Simulation summary

Q: What does DFT-PBEsol give for NaBaScWO6 (space group F-43m, no. 216)?
A: The Poisson's ratio νH in the Hill approximation is 0.268, the longitudinal sound velocity vl (polycrystalline) is 6.701 km s⁻¹, the transverse elastic wave velocity in the polycrystal is 3.776 km s⁻¹ and the Debye temperature from elastic constants is 532.2 K.

Task: estimate the DFT-r2SCAN result for Ti2PdAu3 (space group P4mm, no. 99).
Answer: average volume per atom 16.4 Å³ per atom